Calculated properties

According to HSE06-D3(BJ)//r²SCAN+rVV10, the etch step (*Si)SiF3 + HF(g) → *SiH + SiF4(g) (HF breaking the last Si-Si back bond; once the site has reacted with 2 F2) on fluorine-terminated silicon (110) with one Si-F bond per top-layer atom (1.25 nm² cell) (remark: its k-points omit Γ, so the gap may be too wide) has a computed gap of the thin slab with its surface states (before the step) of 2.46 eV, a highest occupied level of the slab (before the step, relative to vacuum) of -7.44 eV, a lowest unoccupied level of the slab (before the step, relative to vacuum) of -4.97 eV and a computed gap of the thin slab with its surface states (at the transition state) of 2.44 eV.
According to optB88-vdW//rev-vdW-DF2, an adsorbed NH₂ layer on Si-terminated h-MoSi₂(101̄1) (1.07 nm² cell) (remark: not checked against measurements; the surface itself rearranges; lies above a mixture of thinner and denser layers in rev-vdW-DF2) has a mean formation energy per adsorbate (5.6 per nm², against NH3(g) and H2(g)) of -0.86 eV.
According to LAK on r²SCAN geometries, bulk InP (F-43m) in which 1.56% of the indium sites are occupied by tin (impurity density 3.1×10²⁰ cm⁻³) (periodic array of neutral dopants, at the undoped r2SCAN+rVV10 lattice, no spin-orbit coupling) (remark: the same calculation in HSE06 missed its lab check; the sampled k-points may miss some valleys) has a rise of the absorption edge (undoped host with as many electrons in jellium) of 0.806 eV, an optical effective mass (undoped host with as many electrons in jellium) of 0.280 m_e and a unscreened plasma energy (undoped host with as many electrons in jellium) of 1.23 eV.
According to PBE0-D3(BJ)//ωB97X-D3(BJ), the reaction Y(NH₂)₃(g) + e⁻ → Y(NH₂)₂(g) + NH₂⁻(g) (remark: not checked against measurements) has a thermochemical threshold energy at 0 K of 3.48 eV.